formula	system	theory	remark	energy of the transition state less that on the clean surface, both relative to the gas [eV]
the reaction Ir(EtCp)(chd)* → Ir(chd)* + (EtCp)* on Ir(111) precovered with 5.0 O per nm²	1.61 nm² cell, chd: 1,3-cyclohexadiene	RPBE//rev-vdW-DF2	DFT didn't follow the whole path; the clean surface's value is doubtful	0.46
HCOOH* → CHOH* + O* on Rh(111) precovered with 3.0 PF3/nm²	1.01 nm² cell	r²SCAN+rVV10//rev-vdW-DF2	the same calculation in rev-vdW-DF2 missed its lab check on clean surfaces' barriers; the barrier may be too high, as the path starts above the reactants' lowest state; the slab's lower magnetic state isn't used; the clean surface's value is doubtful	-0.08